Calculated properties

When CuAu6Al2 (space group Fmmm) is calculated with r²SCAN, the volume-normalised absorption cross-section of a small spherical particle in water over 400–700 nm is 22 μm²/μm³ and the volume-normalised absorption cross-section of a small spherical particle in water over 700–1350 nm is 2.3 μm²/μm³.
When FePt6Zn (space group P4/mmm) is calculated with r²SCAN, the volume-normalised absorption cross-section of a small spherical particle in water over 400–700 nm is 11 μm²/μm³ and the volume-normalised absorption cross-section of a small spherical particle in water over 700–1350 nm is 3.1 μm²/μm³.
When Zn2Ga3 (space group C2/m) is calculated with r²SCAN, the volume-normalised absorption cross-section of a small spherical particle in water over 400–700 nm is 3.4 μm²/μm³ and the volume-normalised absorption cross-section of a small spherical particle in water over 700–1350 nm is 0.84 μm²/μm³.
When Ca3Cu2In4 (space group C2/m) is calculated with r²SCAN, the volume-normalised absorption cross-section of a small spherical particle in water over 400–700 nm is 23 μm²/μm³ and the volume-normalised absorption cross-section of a small spherical particle in water over 700–1350 nm is 5.0 μm²/μm³.
We ran r²SCAN on trinickel silicide (space group I4/mmm) and found that its volume-normalised absorption cross-section of a small spherical particle in water over 400–700 nm is 21 μm²/μm³ and its volume-normalised absorption cross-section of a small spherical particle in water over 700–1350 nm is 4.3 μm²/μm³.
When Fe2Ga3 (space group P-3m1) is calculated with r²SCAN, the volume-normalised absorption cross-section of a small spherical particle in water over 400–700 nm is 13 μm²/μm³ and the volume-normalised absorption cross-section of a small spherical particle in water over 700–1350 nm is 4.7 μm²/μm³.
When CuInTe2 (space group R3m) is calculated with r²SCAN+rVV10, the volume-normalised absorption cross-section of a small spherical particle in water over 400–700 nm is 7.6 μm²/μm³ and the volume-normalised absorption cross-section of a small spherical particle in water over 700–1350 nm is 3.2 μm²/μm³.
We ran r²SCAN on Zn5Ga2 (space group I4/mmm) and found that its volume-normalised absorption cross-section of a small spherical particle in water over 400–700 nm is 4.0 μm²/μm³ and its volume-normalised absorption cross-section of a small spherical particle in water over 700–1350 nm is 0.80 μm²/μm³.